Simulation summary

At the LDA level, wurtzite Al0.67Sc0.33N with B on 16.7% of the cation sites ((0001) film at +1% biaxial strain, one quasi-random Al24Sc16B8N48 cell, uniform polarization reversal through the layered hexagonal structure) shows a spontaneous polarisation along c, taken as half the switched charge of 90.4 μC/cm². According to r2SCAN+rVV10, wurtzite GaN (stress-free, uniform polarization reversal through the layered hexagonal structure) has a spontaneous polarisation along c, taken as half the switched charge of 134.2 μC/cm², a mean anion–cation relative displacement of 1.276 Å and an effective charge per anion over the polarization reversal path of -2.97 e. According to LDA, wurtzite AlN doped with 41.7% Sc on the cation sites ((0001) film, +1% biaxial strain, Al28Sc20N48 SQS cell, homogeneous polarization switching via the h-BN-like structure) has a spontaneous polarisation along c, taken as half the switched charge of 82.5 μC/cm². According to LDA, wurtzite GaN doped with 16.7% Gd on the cation sites ((0001) film, -3% biaxial strain, Ga40Gd8N48 SQS cell, homogeneous polarization switching via the h-BN-like structure) has a spontaneous polarisation along c, taken as half the switched charge of 137.2 μC/cm². According to r²SCAN, polar orthorhombic (Pca21) ZrO2 with Y on 12.5% of the cation sites and compensating vacancies on 3.12% of the O sites, with the dopants filling adjacent cation planes in turn, normal to the polar phase's b axis (stress-free, Zr28Y4O62 cell, uniform polarization reversal through the tetragonal structure) (remark: the polar phase is strongly distorted; includes an atom's hop to another site) has a spontaneous polarisation along c, taken as half the switched charge of 31.2 μC/cm². According to r²SCAN, wurtzite AlN with Sc on 8.33% of the cation sites ((0001) film at +3% biaxial strain, one quasi-random Al44Sc4N48 cell, uniform polarization reversal through the layered hexagonal structure) has a spontaneous polarisation along c, taken as half the switched charge of 114.1 μC/cm². According to r2SCAN+rVV10, wurtzite Ga0.75Sc0.25N doped with 8.33% Al on the cation sites (no applied stress, one quasirandom Ga32Sc12Al4N48 supercell, single-domain homogeneous reversal by way of the h-BN-type structure) has a spontaneous polarisation along c, taken as half the switched charge of 121.0 μC/cm², a mean anion–cation relative displacement of 1.199 Å and an effective charge per anion over the polarization reversal path of -3.00 e. At the LDA level, wurtzite GaN doped with 16.7% Sc on the cation sites ((0001) film, +1% biaxial strain, Ga40Sc8N48 SQS cell, homogeneous polarization switching via the h-BN-like structure) shows a spontaneous polarisation along c, taken as half the switched charge of 124.0 μC/cm². According to r²SCAN, w-AlN:Sc with Sc at 25% of cation sites, located in every other (0001) cation plane (no applied stress, Al36Sc12N48 supercell, polarization reversed uniformly by way of the layered hexagonal phase) has a spontaneous polarisation along c, taken as half the switched charge of 119.8 μC/cm². At the r²SCAN level, wurtzite Al0.67Sc0.33N doped with 8.33% Y on the cation sites ((0001) film, 0% biaxial strain, Al28Sc16Y4N48 SQS cell, homogeneous polarization switching via the h-BN-like structure) shows a spontaneous polarisation along c, taken as half the switched charge of 102.5 μC/cm². According to PBEsol, wurtzite GaN doped with 33.3% Sc on the cation sites ((0001) film, +2% biaxial strain, Ga32Sc16N48 SQS cell, homogeneous polarization switching via the h-BN-like structure) has a spontaneous polarisation along c, taken as half the switched charge of 105.6 μC/cm². At the r2SCAN+rVV10 level, wurtzite Al0.75Sc0.25N doped with 8.33% Y on the cation sites (no applied stress, one quasirandom Al32Sc12Y4N48 supercell, single-domain homogeneous reversal by way of the h-BN-type structure) shows a spontaneous polarisation along c, taken as half the switched charge of 108.7 μC/cm², a mean anion–cation relative displacement of 1.059 Å and an effective charge per anion over the polarization reversal path of -3.01 e. According to PBEsol, wurtzite AlN doped with 16.7% Sc on the cation sites ((0001) film, +2% biaxial strain, Al40Sc8N48 SQS cell, homogeneous polarization switching via the h-BN-like structure) has a spontaneous polarisation along c, taken as half the switched charge of 110.0 μC/cm². According to r2SCAN+rVV10, wurtzite AlN doped with 16.7% Gd on the cation sites ((0001) film, +2% biaxial strain, Al40Gd8N48 SQS cell, homogeneous polarization switching via the h-BN-like structure) has a spontaneous polarisation along c, taken as half the switched charge of 111.5 μC/cm², a mean anion–cation relative displacement of 1.083 Å and an effective charge per anion over the polarization reversal path of -3.03 e. According to PBEsol, wurtzite GaN doped with 58.3% Sc on the cation sites (no applied stress, one quasirandom Sc28Ga20N48 supercell, single-domain homogeneous reversal by way of the h-BN-type structure) has a spontaneous polarisation along c, taken as half the switched charge of 69.1 μC/cm². According to r²SCAN, wurtzite AlN with Gd on 8.33% of the cation sites ((0001) film at -1% biaxial strain, one quasi-random Al44Gd4N48 cell, uniform polarization reversal through the layered hexagonal structure) has a spontaneous polarisation along c, taken as half the switched charge of 132.0 μC/cm². According to r²SCAN, polar orthorhombic (Pca21) HfO2 (stress-free, uniform polarization reversal with the polar and spacer layers swapping roles) (remark: not checked against measurements) has a spontaneous polarisation along c, taken as half the switched charge of 52.2 μC/cm². According to PBEsol, wurtzite Al0.75Sc0.25N doped with 2.08% B on the cation sites (no applied stress, one quasirandom Al35Sc12BN48 supercell, single-domain homogeneous reversal by way of the h-BN-type structure) has a spontaneous polarisation along c, taken as half the switched charge of 115.1 μC/cm². At the PBEsol level, wurtzite GaN doped with 4.17% B on the cation sites ((0001) film, 0% biaxial strain, Ga46B2N48 SQS cell, homogeneous polarization switching via the h-BN-like structure) shows a spontaneous polarisation along c, taken as half the switched charge of 136.1 μC/cm². At the PBEsol level, polar o-HfO2 with 6.25% of the cations replaced by Y, placed by filling adjacent cation planes normal to its b axis in turn, and 1.56% of the O sites vacant for compensation (stress-free Hf30Y2O63 supercell, uniform ferroelectric switching through the tetragonal phase) shows a spontaneous polarisation along c, taken as half the switched charge of 49.6 μC/cm². According to PBEsol, wurtzite GaN with Gd on 8.33% of the cation sites ((0001) film at -2% biaxial strain, one quasi-random Ga44Gd4N48 cell, uniform polarization reversal through the layered hexagonal structure) has a spontaneous polarisation along c, taken as half the switched charge of 135.7 μC/cm². At the LDA level, w-ZnO:Mg with Mg at 25% of cation sites, located in every other (0001) cation plane (no applied stress, Zn36Mg12O48 supercell, polarization reversed uniformly by way of the layered hexagonal phase) shows a spontaneous polarisation along c, taken as half the switched charge of 85.4 μC/cm². At the LDA level, wurtzite GaN doped with 16.7% Sc on the cation sites (no applied stress, one quasirandom Ga40Sc8N48 supercell, single-domain homogeneous reversal by way of the h-BN-type structure) shows a spontaneous polarisation along c, taken as half the switched charge of 128.5 μC/cm². At the r²SCAN level, wurtzite Al0.75Sc0.25N doped with 8.33% Y on the cation sites ((0001) film, +3% biaxial strain, Al32Sc12Y4N48 SQS cell, homogeneous polarization switching via the h-BN-like structure) shows a spontaneous polarisation along c, taken as half the switched charge of 89.4 μC/cm². At the LDA level, wurtzite Al0.67Sc0.33N doped with 2.08% Y on the cation sites (no applied stress, one quasirandom Al31Sc16YN48 supercell, single-domain homogeneous reversal by way of the h-BN-type structure) shows a spontaneous polarisation along c, taken as half the switched charge of 106.7 μC/cm². At the r²SCAN level, wurtzite Al0.75Sc0.25N doped with 8.33% B on the cation sites ((0001) film, +1% biaxial strain, Al32Sc12B4N48 SQS cell, homogeneous polarization switching via the h-BN-like structure) shows a spontaneous polarisation along c, taken as half the switched charge of 116.6 μC/cm². At the PBEsol level, wurtzite GaN doped with 25% Sc on the cation sites ((0001) film, -1% biaxial strain, Ga36Sc12N48 SQS cell, homogeneous polarization switching via the h-BN-like structure) shows a spontaneous polarisation along c, taken as half the switched charge of 126.2 μC/cm². According to r²SCAN, wurtzite ZnO doped with 16.7% Mg on the cation sites ((0001) film, +1% biaxial strain, Zn40Mg8O48 SQS cell, homogeneous polarization switching via the h-BN-like structure) has a spontaneous polarisation along c, taken as half the switched charge of 79.1 μC/cm². At the LDA level, polar orthorhombic (Pca21) ZrO2 with Y on 6.25% of the cation sites and compensating vacancies on 1.56% of the O sites, with the dopants filling adjacent cation planes in turn, normal to the polar phase's b axis (stress-free, Zr30Y2O63 cell, uniform polarization reversal through the tetragonal structure) shows a spontaneous polarisation along c, taken as half the switched charge of 50.2 μC/cm². According to LDA, wurtzite GaN doped with 16.7% B on the cation sites ((0001) film, -1% biaxial strain, Ga40B8N48 SQS cell, homogeneous polarization switching via the h-BN-like structure) has a spontaneous polarisation along c, taken as half the switched charge of 148.9 μC/cm². According to PBEsol, wurtzite GaN doped with 16.7% Y on the cation sites ((0001) film, +1% biaxial strain, Ga40Y8N48 SQS cell, homogeneous polarization switching via the h-BN-like structure) has a spontaneous polarisation along c, taken as half the switched charge of 115.8 μC/cm². At the r²SCAN level, wurtzite AlN doped with 4.17% Sc on the cation sites (no applied stress, one quasirandom Al46Sc2N48 supercell, single-domain homogeneous reversal by way of the h-BN-type structure) shows a spontaneous polarisation along c, taken as half the switched charge of 132.2 μC/cm².